Simulation summary

Q: What does PBEsol on HSE06 geometries give for a Mg(C) center in carbon (Fd-3m, cubic) (charge 0, spin 1, about C3v symmetry, nucleus: C with 3 C at 1.48 to 1.49 Å and 1 Mg at 1.86 Å, with the most spin, mean of 3 alike) (remark: not a gapped ground state in this method)?
A: The carbon-13 contact hyperfine coupling is 14.9 MHz, the ¹³C anisotropic hyperfine parameter b (A∥ = a + 2b) is 19.8 MHz and the spin density integrated over the atom's Voronoi cell is 0.322 electrons.

Task: estimate the r²SCAN on HSE06 geometries result for the V(C)–V(Si) pair in 4H-silicon carbide (P6_3mc, hexagonal) (4H polytype, charge -3, spin 1/2, on the hexagonal site of C and the quasi-cubic site of Si, about Cs symmetry, nucleus: C with 4 Si at 1.87 to 1.91 Å, 1.87 Å from the atom with the most spin) (remark: in a test radical the isotropic part was over 25% off the all-electron value).
Answer: carbon-13 contact hyperfine coupling 13.0 MHz and ¹³C anisotropic hyperfine parameter b (A∥ = a + 2b) 3.30 MHz